formula & system & method & remark & result \\
\hline
aqueous cleavage of the Ti-N bond of Ti(OOH)(OH)2-NHTi(OH)3 (a cluster model of titanium nitride in peroxide) by H2O2 (keeping its O-O bond) & 3 further explicit waters, etchant at 1 mol/L, a path on which the metal first binds the new group & PBE0-D3(BJ)/SMD//B3LYP-D4 & this method missed its lab check; the vibrations don't confirm a saddle; the metal has fewer neighbors than in many solids, so may react far more easily than its film; the metal may hold too few waters; ωB97M-V's barriers on metals are below measured ones; forms with a further bridge, which can be much lower, were left out & overall free-energy barrier ΔG‡ (25 °C, largest climb from the reactants or any earlier minimum) 46.7 kJ mol⁻¹; decadic logarithm of the Eyring–Polanyi rate per bond in s⁻¹ at 25 °C with etchant at 1 mol dm⁻³ 4.6 \\
the aqueous cleavage of the Si-N bond of Si(CH3)(OH)2-NHSiH3 (a cluster model of SiCN) by HF with H3PO4 & 3 further explicit waters, etchant at 1 mol/L, its parts already together, associative path & ωB97M-V/C-PCM//B3LYP-D4 & this method missed its lab check; ωB97M-V's Si-N barriers are far below those from measured etch rates & overall free-energy barrier ΔG‡ (25 °C, largest climb from the reactants or any earlier minimum) 34.8 kJ mol⁻¹; base-10 logarithm of the per-bond Eyring rate in s⁻¹ at 25 °C and a pre-associated etchant concentration of 1 mol L⁻¹ 6.7 \\
Hf-O bond breaking by H₂O₂(aq), without O-O scission, in HfO₂ modeled as a Hf(OH)₂F-OHf(OH)₃ cluster & 3 further explicit waters, etchant at 1 mol/L, an alternative to the lowest path found, a path on which the metal first binds the new group & ωB97M-V/C-PCM//B3LYP-D4 & this method missed its lab check; the metal has fewer neighbors than in many solids, so may react far more easily than its film; the metal may hold too few waters; ωB97M-V's barriers on metals are below measured ones; forms with a further bridge, which can be much lower, were left out & overall free-energy barrier ΔG‡ (25 °C, largest climb from the reactants or any earlier minimum) 91.4 kJ mol⁻¹ \\
H₃PO₄-mediated hydrolysis of the Si-O bond in the Si(CF₃)(OH)₂-OSiH₃ cluster (low-k film or silane monolayer model) in aqueous solution & 3 further explicit waters, etchant at 1 mol/L, associative path & PBE0-D3(BJ)/SMD//B3LYP-D4 & this method missed its lab check & overall free-energy barrier ΔG‡ (25 °C, largest climb from the reactants or any earlier minimum) 53.4 kJ mol⁻¹; decadic logarithm of the Eyring–Polanyi rate per bond in s⁻¹ at 25 °C with etchant at 1 mol dm⁻³ 3.4 \\
Si–N bond-breaking reaction of Si(OH)F₂-NHSiH₃ (a cluster representing silicon nitride) with HF and H₃PO₄ in water & 3 further explicit waters, etchant at 1 mol/L, its parts already together, associative path & r²SCAN-D4/SMD//B3LYP-D4 & this method missed its lab check; ωB97M-V's Si-N barriers are far below those from measured etch rates & overall free-energy barrier ΔG‡ (25 °C, largest climb from the reactants or any earlier minimum) 28.8 kJ mol⁻¹; base-10 logarithm of the per-bond Eyring rate in s⁻¹ at 25 °C and a pre-associated etchant concentration of 1 mol L⁻¹ 7.7 \\
oxidative attack of aqueous HO₂⁻ on the Si–Ge bond of the Si(GeH₃)(OH)₂–GeH₃ cluster model of SiGe & 1 further explicit water, etchant at 1 mol/L, multistep oxidation & r²SCAN-D4/SMD//B3LYP-D4 & this method missed its lab check; with so few waters the barrier may be far off; ωB97M-V's barriers for Ge and SiGe are far above those from measured etch rates & overall free-energy barrier ΔG‡ (25 °C, largest climb from the reactants or any earlier minimum) 30.8 kJ mol⁻¹; decadic logarithm of the Eyring–Polanyi rate per bond in s⁻¹ at 25 °C with etchant at 1 mol dm⁻³ 7.4 \\
aqueous cleavage of the Si-O bond of Si(OH)3-OSO2OH (a cluster model of SiO2 in sulfuric acid) by OH⁻ with N(CH3)4⁺ & 3 further explicit waters, etchant at 1 mol/L, its parts already together, associative path & PBE0-D3(BJ)/SMD//B3LYP-D4 & this method missed its lab check; rough, as its top isn't a saddle & overall free-energy barrier ΔG‡ (25 °C, largest climb from the reactants or any earlier minimum) 45.4 kJ mol⁻¹; base-10 logarithm of the per-bond Eyring rate in s⁻¹ at 25 °C and a pre-associated etchant concentration of 1 mol L⁻¹ 4.8 \\
Si-Si bond cleavage in Si(OH)₃-SiH₂SiH₃ (a cluster model of silicon) by F⁻ in aqueous solution & 3 further explicit waters, etchant at 1 mol/L, associative path & r²SCAN-D4/SMD//B3LYP-D4 & this method missed its lab check & overall free-energy barrier ΔG‡ (25 °C, largest climb from the reactants or any earlier minimum) 36.1 kJ mol⁻¹; decadic logarithm of the Eyring–Polanyi rate per bond in s⁻¹ at 25 °C with etchant at 1 mol dm⁻³ 6.5 \\